| crystal | symmetry | functional | remark | ΔE_f [eV atom⁻¹] |
|---|---|---|---|---|
| trigonal Ti2NbCN2 | P3m1 | DFT-PBE | doubtful: it includes the strain energy of another functional's geometry | -1.3 |